DFT results

compound, space group, method, calculated band gap E_g [eV]
YCrPt6, P4/mmm, DFT-HSE06, 0.00
GeSn5N8, F-43m, AM05, 0.36